Calculated properties

1. monoclinic AuYF6 (C2/c): DFT (r2SCAN) formation energy -2.8 eV/atom
2. tetragonal MoNb2O7 (I4mm): r2SCAN+rVV10 formation energy -2.5 eV/atom
3. cubic Al24MnTi7 (Pm-3m): DFT (r2SCAN) formation energy -0.4 eV/atom
4. orthorhombic Na2Se2O7 (Pnma): hybrid DFT (HSE06) formation energy -1.1 eV/atom; vs expt.: Na2Se2O7 (phase not stated): formation enthalpy = -1322 kJ/mol, or -1.2456 eV/atom (single crystal, 298.15 K, calorimetry)
5. Sr2CoO4 (P21/c): DFT (r2SCAN) formation energy -2.3 eV/atom
6. TiMn2GaC2 (P63/mmc): DFT-PBEsol formation energy -0.4 eV/atom
7. monoclinic TiNiTe4 (P2_1/m): r2SCAN+rVV10 formation energy -0.5 eV/atom
8. orthorhombic GeNbO4 (Pna2_1): DFT (r2SCAN) formation energy -2.3 eV/atom
9. tetragonal BeF2 (beryllium fluoride) (P4_2/m): r2SCAN0 formation energy -3.6 eV/atom; vs expt.: BeF2 (quartz type, P3121): formation enthalpy = -1013.8 kJ/mol (298 K)
10. cubic Fe3Ni2Li3O8 (P4_332): r2SCAN+U formation energy -1.8 eV/atom
11. monoclinic Ti4Te5 (C2/m): r2SCAN+rVV10 formation energy -0.8 eV/atom
12. monoclinic FeNiHTeO6 (P2_1): r2SCANh formation energy -1.3 eV/atom
13. rhombohedral Hg2OS (R3m): r2SCAN+rVV10 formation energy -0.4 eV/atom
14. hexagonal Co11Ho3B4 (P6/mmm): DFT (r2SCAN) formation energy -0.3 eV/atom
15. monoclinic TcCrLaSrO6 (P2_1): hybrid DFT (HSE06) formation energy -2.6 eV/atom
16. orthorhombic W2CuO6 (Amm2): DFT (r2SCAN) formation energy -2.0 eV/atom
17. tetragonal Mn2MgCa2O2N2 (I4/mmm): DFT (r2SCAN) formation energy -1.6 eV/atom
18. LaAgMgSe3 (Cmcm): r2SCAN+rVV10 formation energy -1.4 eV/atom
19. trigonal Nb2MgN4 (P3): DFT (r2SCAN) formation energy -1.0 eV/atom
20. orthorhombic Cu2RhSr2 (Immm): DFT (r2SCAN) formation energy -0.1 eV/atom
21. orthorhombic AuCuGeSe3 (Fdd2): r2SCAN+rVV10 formation energy -0.2 eV/atom
22. tetragonal Cu3RhMn2 (P4/mmm): DFT (r2SCAN) formation energy -0.2 eV/atom
23. tetragonal Cu2Ti4Ba (P4/mmm): DFT (r2SCAN) formation energy -0.1 eV/atom
24. RuV2O6 (P42/mnm): r2SCAN+U formation energy -2.0 eV/atom